rev-vdW-DF2 predicts that the reaction Mo(acac)3(g) + 9 HCOOH(g) → Mo(s) + 24 CO(g) + 39/2 H2(g) (acac: acetylacetonate) (remark: this method missed its lab check, putting depositions too far uphill) has an electronic reaction energy of 32.78 eV, a reaction free energy with each gas at 1 bar (200 °C) of 5.15 eV, a reaction free energy with each gas at 1 bar (300 °C) of 0.48 eV and a reaction free energy with each gas at 1 bar (400 °C) of -4.20 eV.
rev-vdW-DF2 predicts that the reaction Ru(Me-amd)2(CO)2(g) → Ru(s) + 1/2 C2H4(g) + 4 HCN(g) + 2 CO(g) + 3 CH4(g) (Me-amd: N,N'-dimethylacetamidinate) (remark: this method missed its lab check, putting depositions too far uphill) has an electronic reaction energy of 6.38 eV, a reaction free energy with each gas at 1 bar (200 °C) of -0.31 eV, a reaction free energy with each gas at 1 bar (300 °C) of -1.54 eV and a reaction free energy with each gas at 1 bar (400 °C) of -2.77 eV.
RPBE//rev-vdW-DF2 predicts that the reaction Ti(CH3)Cl3(g) + 9/2 [Al(CH3)2Cl]2(g) → Al3Ti(s) + 6 Al(CH3)Cl2(g) + 13 CH3(g) (remark: this method missed its lab check, putting depositions too far uphill) has an electronic reaction energy of 25.51 eV, a reaction free energy with each gas at 1 bar (200 °C) of 14.55 eV, a reaction free energy with each gas at 1 bar (300 °C) of 12.57 eV and a reaction free energy with each gas at 1 bar (400 °C) of 10.62 eV.
optB88-vdW//rev-vdW-DF2 gives the reaction TiCl4(g) + 7/3 Al(CH3)3(g) + 7/2 H2(g) → TiAl(s) + 4/3 AlCl3(g) + 7 CH4(g) (remark: this method missed its lab check, putting depositions too far uphill) an electronic reaction energy of -4.40 eV, a reaction free energy with each gas at 1 bar (200 °C) of -4.07 eV, a reaction free energy with each gas at 1 bar (300 °C) of -4.12 eV and a reaction free energy with each gas at 1 bar (400 °C) of -4.15 eV.
r2SCAN+rVV10//rev-vdW-DF2 predicts that the reaction Co(acac)3(g) + 15/2 H2(g) → Co(s) + 6 CO(g) + 9 CH4(g) (acac: acetylacetonate) (remark: this method missed its lab check, putting depositions too far uphill) has an electronic reaction energy of 0.74 eV, a reaction free energy with each gas at 1 bar (200 °C) of -4.43 eV, a reaction free energy with each gas at 1 bar (300 °C) of -5.58 eV and a reaction free energy with each gas at 1 bar (400 °C) of -6.68 eV.
optB88-vdW//rev-vdW-DF2 predicts that the reaction 3 Ir(acac)(CO)2(g) + 10 SiH3Cl(g) → Ir3Si5(s) + 3 CH3C(O)CHCCH2(g) + 5 SiCl2(g) + 3/2 CO2(g) + 9/2 CO(g) + 15 H2(g) + 3/2 H2O(g) (acac: acetylacetonate) (remark: this method missed its lab check, putting depositions too far uphill) has an electronic reaction energy of 9.59 eV, a reaction free energy with each gas at 1 bar (200 °C) of -2.74 eV, a reaction free energy with each gas at 1 bar (300 °C) of -5.02 eV and a reaction free energy with each gas at 1 bar (400 °C) of -7.31 eV.
optB88-vdW//rev-vdW-DF2 gives the reaction Ir(MeCp)(chd)(g) → Ir(s) + chd(g) + 17/18 cyclo[C(CH2)CHCHCHCH](g) + 1/3 CH4(g) (chd: 1,3-cyclohexadiene) (remark: this method missed its lab check, putting depositions too far uphill) an electronic reaction energy of 0.26 eV, a reaction free energy with each gas at 1 bar (200 °C) of -0.90 eV, a reaction free energy with each gas at 1 bar (300 °C) of -1.12 eV and a reaction free energy with each gas at 1 bar (400 °C) of -1.33 eV.
r2SCAN+rVV10//rev-vdW-DF2 gives the reaction 2 MoOCl4(g) + 7 SiH2Cl2(g) → MoSi2(s) + MoO2Cl2(g) + 5 SiCl4(g) + 7 H2(g) (remark: this method missed its lab check, putting depositions too far uphill) an electronic reaction energy of -5.76 eV, a reaction free energy with each gas at 1 bar (200 °C) of -7.32 eV, a reaction free energy with each gas at 1 bar (300 °C) of -7.59 eV and a reaction free energy with each gas at 1 bar (400 °C) of -7.87 eV.